rhombohedral At6 Cs1 Pa1 (R-3m) by r2SCAN+rVV10 => EFG V_zz (At) 30.3 ×10²¹ V/m², asymmetry parameter of the electric field gradient at At 0.44
cubic At6 Fr2 K1 Y1 (Fm-3m) by r2SCAN+rVV10 => EFG V_zz (Fr) 0.00 ×10²¹ V/m², EFG V_zz (K) 0.00 ×10²¹ V/m², EFG V_zz (Y) 0.00 ×10²¹ V/m², EFG V_zz (At) 24.8 ×10²¹ V/m², asymmetry parameter of the electric field gradient at At 0.00
monoclinic Au1 P1 Rb1 S2 Se1 (C2/m) by r2SCAN+rVV10 => EFG V_zz (Rb) -1.91 ×10²¹ V/m², asymmetry parameter of the electric field gradient at Rb 0.37, size of the Rb NMR quadrupolar coupling C_Q 6.15 MHz, highest Rb NQR frequency 3.14 MHz, EFG V_zz (P) -1.68 ×10²¹ V/m², asymmetry parameter of the electric field gradient at P 0.36
orthorhombic magnesium gallium germanide Mg2GaGe (Amm2) by DFT (r2SCAN) => EFG V_zz (Ga) -3.07 ×10²¹ V/m², asymmetry parameter of the electric field gradient at Ga 0.25, size of the Ga NMR quadrupolar coupling C_Q 12.7 MHz, highest Ga NQR frequency 6.41 MHz, EFG V_zz (Ge) 1.70 ×10²¹ V/m², asymmetry parameter of the electric field gradient at Ge 0.20